rev-vdW-DF2 run on solid CCl3F3Si (SMILES FC(F)(F)[Si](Cl)(Cl)Cl), molecular solid crystallizing in C2/m, primitive cell containing 2 formula units (remark: this method missed its lab check on differences between like compounds; probably too high, as the crystal has no thermal expansion or disorder) finished: entropy change from crystal to vapour at 298 K and a pressure of 1 bar = 166 J/(mol K)